First-principles data

compound; space group; system; theory; remark; work function [eV]; experimental value
AgAl6; R-3m; (11-20) surface, 4.3 Å film; r²SCAN+D3(BJ)-ATM; -; 4.25; -
Ti2Ni(101) surface; No. 139; 14.2 Å film; DFT (LDA); -; 3.38; -
Y6Ru5Ag(001) surface; No. 71; 7.2 Å film; DFT-HSE06; -; 3.80; -
Sb4SeTe5; Imm2; (100) surface, 8.7 Å film; DFT-PBEsol; -; 4.23; -
LaYAgAl(110) surface; No. 99; 7.6 Å film; r²SCAN+SOC; -; 3.16; -
La2PtSn2(010) surface; No. 12; 4.6 Å film; DFT-HSE06; -; 2.98; -
Ti4MoC4(001) surface; No. 87; 8.6 Å film; DFT-PBEsol; -; 4.06; -
Fe3Pt2Ni; P4/mmm; (110) surface, 11.2 Å film; DFT-HSE06; -; 4.61; -
C54 TiSi2; Fddd; (110) surface, 4.1 Å film; DFT-HSE06; -; 3.84; TiSi2 (Fddd): work function 4 eV (approximate mid-value of reported values)
Ti3W; Cmcm; (001) surface, 4.4 Å film; WC; -; 3.49; -
PtNi3Si4(010) surface; No. 11; 8.5 Å film; DFT-HSE06; -; 4.73; -
Ni6SnTeSe(100) surface; No. 107; 5.6 Å film; DFT-r2SCAN; doubtful: the cells may differ in a second way, such as a distortion that only some of them made, so their differences needn't come from the stated change; 4.61; -
TaW2Mo4; Cm; (010) surface, 7.9 Å film; DFT-HSE06; -; 4.07; -
ordered AlP0.2Sb0.8(100) surface; No. 82; 4.7 Å film; DFT-r2SCAN; -; 4.28; -
ScTe3; No. 63; free-standing 2D crystal, 1 layer; r²SCAN+D3(BJ); -; 4.72; -
CaZnSi(11-20) surface; No. 194; 6.3 Å film; DFT-PBEsol; -; 4.14; -
Sr2CuGe2; -; thin (010)-oriented layer, about 9 Å thick (on the ordered crystal's own axes), with Na for the outermost Sr; DFT-r2SCAN; -; 3.18; -
Ti6IrCo(100) surface; No. 139; 6.4 Å film; DFT-PBEsol; -; 4.13; -
Ge3O4; -; (010) film, about 12 Å thick, with Se for the outermost O; HISS; doubtful: this k-mesh is coarse for a metal; 5.20; -
Pt4Cu3(100) surface; No. 139; 5.4 Å film; DFT-PBEsol; -; 5.32; -
WRh; P4/mmm; (110) surface, 11.6 Å film; DFT-r2SCAN; -; 4.55; -
WFeIr2(100) surface; No. 139; 7.7 Å film; mBEEF; doubtful; 5.06; -
Y3Sc2(11-20) surface; No. 166; 6.8 Å film; DFT-r2SCAN; -; 3.08; -
MgPb2SnSe4(010) surface; No. 12; 6.3 Å film; DFT-PBEsol; -; 4.13; -